DFT results

Calculations on an O atom (bonded to 1 In and 2 Ga; 2.07 Å from the defect) at an O vacancy holding two H (charge +2; as one H on metal and a hydroxyl; the missing O was bonded to 1 Ga and 3 Zn; nearest metals Zn at 1.8 Å, Zn at 1.9 Å, Zn at 2.7 Å, Ga at 3.1 Å and In at 3.4 Å) in amorphous InGaZnO4 with r2SCAN (remark: such values missed their lab check; a learned potential made the glass) yield a nuclear quadrupole coupling constant C_Q of ¹⁷O of 5.23 MHz and an EFG asymmetry parameter η of 0.82.